First-principles data

## V_O + H + F complex near the a-Al2O3/a-InGaZn4O7 interface, in the amorphous Al2O3, 0.2 Å away from interface 1
TASK results
remark: one site in one model; shallow levels aren't counted
equilibrium charge state for EF = E_VBM of a-InGaZn4O7: 2 e
equilibrium charge state at EF = EC in a-InGaZn4O7: 0.00 e